First-principles data

Formula, Case, Method, Remark, CBM depth below vacuum [eV]
PbBr2, "sheet, +4.8% biaxial strain in its plane", HSE06@PBE, -, 4.13
Ga2TeSe, "sheet, +4.5% uniaxial strain along a shortest lattice vector", PBE, doubtful, 4.59
HfZrSiGeTe8, "2D form, uniaxial ε = -1% along the shortest lattice translation", r2SCAN, doubtful, 3.96
GeInSbTe4, "sheet, on the lattice of GeBiSbTe4", WC, doubtful, 5.12
BiSbSe3, "2D form, +1.2% in-plane biaxial strain", PBE0@PBE, -, 4.66
GeBiSbS4, 2D form, LDA, doubtful, 5.03
Ge4NH4I, sheet, PBEsol, doubtful, 3.37
RuNiCl6, 2D form, RPBE, -, 5.74
ZrSn3S8, "2D form, +2.4% in-plane biaxial strain", LDA, -, 6.25
SnPtS4, 2D form, r2SCAN, -, 4.93
SnYSbTe4, "sheet, on the lattice of SnBiSbTe4", revTPSS, doubtful, 5.33
SnAsSe3, "2D form, uniaxial strain of +1.2% in the sheet plane, transverse to the shortest primitive vector", PBEsol, -, 4.52
CaH2O2, sheet, PBEsol, -, 1.12
HfSn3S8, "2D form, +2% in-plane biaxial strain", PBEsol, -, 5.97
SnSSe, "sheet, +2.4% biaxial strain in its plane", PBE+D3(BJ), doubtful, 5.17
SnGeS2, "sheet, on the lattice of SnGeSe2", PBEsol, doubtful, 3.31
HfZrS4, 2D form, revPBE, -, 5.14
InGaS2, "2D form, lattice parameters set to InGaSe2 values", r2SCAN+D4, doubtful, 4.88
HfSn2SSe5, 2D form, PBEsol, -, 5.57
Sb2Se2Te, 2D form, PBE, doubtful, 4.84
tin selenide (SnSe), 2D form, LDA, "doubtful: the k-points may have missed a band edge, or a crossing of bands", 3.65
Bi2Se2Te, "2D form, -2% in-plane biaxial strain", PBE, -, 4.62
W2SSe3, "sheet, +2% uniaxial strain in its plane, at right angles to a shortest lattice vector", HSE06@PBE, doubtful, 3.32
Ba3SnO4, 2D form, PBE, doubtful, 2.31